At the MACE-MPA-0 (machine-learned potential) level, ThCr2Si2-type BaNi2As2 (at a pressure of 16 GPa) shows a volume of 16.7 Å³/atom.